According to revTPSS, a (010) slab of Pb5S2SeTe2 [Imm2, #44] (thickness t = 12.4 Å) has an electron affinity of 3.30 eV.

At the DFT (LDA) level, ordered Mg2Si0.25Sn0.75 [Pm-3m, #221] shows a longitudinal speed of sound in a polycrystal of 5.130 km/s, a transverse speed of sound in a polycrystal of 2.974 km/s and an elastic Debye temperature of 341.4 K.

According to DFT-PBEsol, a (11-20) slab of rubidium lithium bismuth chloride RbLi2BiCl6 [R-3, #148] (thickness t = 13.1 Å) (remark: doubtful: the cells may differ in a second way, such as a distortion that only some of them made, so their differences needn't come from the stated change) has a surface energy of 0.18 J/m2.

At the optB88-vdW level, a (10-10) slab of barium magnesium fluoride Ba2MgF6 [P-3m1, #164] (thickness t = 19.9 Å) shows a calculated band gap of 5.00 eV.

According to WC, a (110) slab of ZnTiO3 (zinc metatitanate) [Cmc2_1, #36] (thickness t = 11.8 Å) (remark: doubtful: it includes the strain energy of another functional's geometry) has a surface energy of 1.21 J/m2.

At the DFT-HSE06 level, a (110) slab of Au8Sn intermetallic [I4/mmm, #139] (thickness t = 12.5 Å) shows a calculated band gap of 0.00 eV.

At the DFT-PBEsol level, a neutral selenium self-interstitial in Ac2MnO2Se2 [P-1, #2] (28-site supercell) shows a net spin moment of the cell of 0.000 μB and a largest spin moment on one atom of 3.853 μB.

At the DFT-HSE06 level, a neutral antimony self-interstitial in BaMoSbO6 [P312, #149] (27-site supercell) shows a density of states within about 0.4 eV of the Fermi level of 0.007 states/eV per atom.